DFT results

a rutile cell of 8 TiO₂ formula units in which 2 Ga and 1 Mo occupy Ti sites (lowest-energy atomic arrangement found, Imm2 after optimization at zero stress, referred to ideal rutile axes a ≤ b) was studied in DFT (PBEsol) (remark: not checked against measurements; undoped rutile TiO2 comes out much too soft; includes local shifts around the defects), where its mean polar displacement of Ti along a equals 0.035 Å, its mean polar displacement of Ti along b equals 0.035 Å and its mean polar displacement of Ti along c equals 0.000 Å.
EtCOOH adsorbed on amorphous Al2O3 with 7.2 OH per nm² (associative (non-dissociative) adsorption at 0.90 nm⁻²) was studied in r2SCAN+rVV10 (remark: not checked against measurements; one small patch, and a learned potential made the glass; the surface is metastable, as it has a lower form), where its adsorption energy (negative if bound) equals -1.48 eV.
Ta(NMe2)5 adsorbed on 4H-SiC(0001), with one H on each top Si atom (coverage 1.02 per nm², intact) was studied in HSE06-D3//r2SCAN+rVV10 (remark: not checked against measurements), where its adsorption energy (negative if bound) equals -0.87 eV.
oxygen interstitial (O_i) in amorphous InGaZnO₄ (peroxide configuration when the defect charge is 0, one O coordinated by Zn (1.94 Å) and In (2.19 Å), the other by three In (2.16, 2.20, 2.30 Å), Fermi energy at the conduction band edge, referenced to ½O₂) was studied in HISS (remark: a learned potential made the glass; not checked against measurements, and a related check on crystals missed; a single hole may be bound too weakly; one site in one model), where its formation energy (charge -1) equals -0.17 eV.